DFT results

| compound | symmetry | case | theory | remark | work function Φ [eV] | measured |
|---|---|---|---|---|---|---|
| TaIr | I41/amd | (100) surface, 9.7 Å film | r2SCAN+rVV10 | - | 4.7 | - |
| Pd3Au3Cu2 | Immm | (100) surface, 9.8 Å film | PBEsol | - | 5.2 | - |
| ReB2-type RuB2 | - | (11-20) facet, 8.7 Å thick film | PBEsol | - | 5.2 | - |
| cubic TbB6 | Pm-3m | (111) facet, 7.1 Å thick film | PBEsol+SOC | - | 4.7 | TbB6 (Pm-3m): work function 3.26 eV (thermionic emission) |
| orthorhombic YNbN2 | Pnma | (010) facet, 6.5 Å thick film | HSE06 | - | 3.3 | - |
| Sc2PtPdGa4 | Amm2 | (010) surface, 6.3 Å film | r²SCAN | - | 4.4 | - |
| hexagonal Mg3Pd2Ag3 | P-62m | (10-10) facet, 18.8 Å thick film | optB88-vdW | - | 4.2 | - |
| tetragonal V4Fe5Al | P4/mmm | (110) facet, 8.0 Å thick film | r²SCAN | doubtful | 4.6 | - |
| TaPd | P4/nmm | (110) surface, 7.0 Å film | r²SCAN | - | 4.5 | - |
| tetragonal HfZrNb2Si2 | I4mm | (100) facet, 5.7 Å thick film | PBEsol | - | 4.0 | - |
| monoclinic Ca8Ga2Si | C2/m | (100) facet, 8.5 Å thick film | HSE06 | - | 2.7 | - |
| tetragonal NiZnAs | P4/nmm | (001) facet, 16.6 Å thick film | HSE06 | - | 4.5 | - |
| Sr | Im-3m | (111) surface, 10.8 Å film | WC | - | 1.0 | Sr (Fm-3m): work function 2.74 eV (mean of literature values, surface cleanliness less certain) |
| NbWMo4 | Cmm2 | (100) surface, 9.5 Å film | HISS | - | 3.9 | - |
| RhPtNi2 | P4mm | (110) surface, 5.7 Å film | vdW-DF2 | - | 5.1 | - |
| orthorhombic TaNb3C2 | Pmn21 | (010) facet, 10.9 Å thick film | HSE06 | - | 3.1 | - |